Calculated properties

compound  symmetry  system  method  defect formation energy [eV]
TaW3Mo2N6  P3m1  neutral N vacancy (site 6 of 6), 48-atom cell, from the pure elements  r2SCAN meta-GGA  1.39
Hg1 Te2 Zn1  P1  neutral V_Te center (site 5 of 6), 24-atom supercell, referenced to the pure elements  r2SCAN+D3(BJ)-ATM  1.33